ZrHfS3Te (space group P3m1) was studied in rVV10, where its E<sub>f</sub> equals -1.46 eV/atom.

Within PBEsol, NbPt2Ni (space group C2/m) is found to have a volume of 14.4 Å3/atom.

Within MACE-MPA-0 (machine-learned potential), AlRuSr<sub>2</sub>O<sub>6</sub> (space group Fm-3m) (remark: not the ground state; without LO-TO splitting) is found to have a highest phonon wavenumber at q = 0 (without LO–TO splitting) of 733 cm⁻¹.

GaPdLa (space group Imm2) was studied in r2SCAN, where its electrical resistivity at 300 K equals 49.5 μΩ-cm.

Bi<sub>2</sub>PdBaO<sub>6</sub> (space group R3) was studied in HSE06, where its computed E<sub>gap</sub> equals 2.09 eV.

Within PBEsol, CuPt<sub>2</sub>Sc (space group I4/mmm) is found to have a lowest optical phonon frequency at Γ (imaginary shown as negative) of 110.3 cm⁻¹.

BiAuS<sub>2</sub> (space group R-3m) (+1.5% biaxial (0001) strain at constant perpendicular cell length) was studied in DSH, where its computed E<sub>gap</sub> equals 1.51 eV.

Within EV93, MgLiSb (space group P6<sub>3</sub>mc) is found to have a mean high-frequency relative permittivity of 10.17 and a n<sub>∞</sub> (orientational average) of 3.189.

AlZnZr<sub>2</sub> (space group Pmmm) was studied in PBEsol, where its lowest optical phonon frequency at Γ (imaginary shown as negative) equals 123.2 cm⁻¹.

Within PET-OMAD-S (machine-learned potential), CaMg3Se4 (space group Pm-3m) is found to have an orientation-averaged phonon thermal conductivity at 300 K of 7.025 W m⁻¹ K⁻¹ and an average κ<sub>L</sub> at 300 K (isotopically pure) of 7.111 W m⁻¹ K⁻¹.

La6N4SeS (space group C2/m) was studied in vdW-DF3-opt1, where its volume equals 20.7 Å3/atom.

Within EAM (force field), Ag<sub>2</sub>CuAu<sub>3</sub> (space group C2/m) is found to have a volume of 16.1 Å3/atom.

Within HSE06, Zn<sub>2</sub>SrCs<sub>2</sub>Se<sub>3</sub>S (space group Cm) is found to have a computed E<sub>gap</sub> of 2.82 eV.

TiPtAg (space group P4/nmm) was studied in PBEsol (remark: without LO-TO splitting), where its highest phonon wavenumber at q = 0 (without LO–TO splitting) equals 265 cm⁻¹.

YLu3Sb2Te2 (space group Cm) was studied in r2SCAN, where its electronic density of states near the Fermi level (within about 0.4 eV) equals 0.381 states/eV per atom, its max. Γ phonon freq. (computed cell) equals 171.0 cm⁻¹ and its ΔH<sub>mix</sub> relative to Y<sub>2</sub>SbTe (R-3m) and Lu<sub>2</sub>SbTe (R-3m) equals 0.025 meV per atom.

Within r2SCAN, ScTiAl4 (space group F-43m) is found to have a lowest optical phonon frequency at Γ (imaginary shown as negative) of 153.6 cm⁻¹.